OH-covered amorphous HfO2 (6.7 nm⁻²) whose OH was then replaced by F at 6.7 nm⁻², recoil ejection of HfF from the surface, outward normal recoil direction for the entire HfF unit, held by 2 Hf-O and 3 Hf-F bonds to the surface, Hf 1.90 Å below the uppermost atom, 1.19 nm² slab at 0 K; DFT-r2SCAN (remark: not checked against measurements; a learned potential made the glass); frozen-fragment dissociation energy for loss of neutral HfF: 20.04 eV
initially bare Si(111), with adatoms and rest atoms (2×2), then modified (added H: 1.3 per nm²), recoil ejection of SiH from the surface, SiH recoiling as a unit along the outward normal, bound to the surface by 3 Si–Si bonds, its Si initially 1.49 Å below the uppermost atom, 1.54 nm² supercell at 0 K; PBEsol on r²SCAN geometries (remark: the same calculation in r2SCAN missed its lab check on differences between elements' cohesive energies); frozen-fragment dissociation energy for loss of neutral SiH: 6.90 eV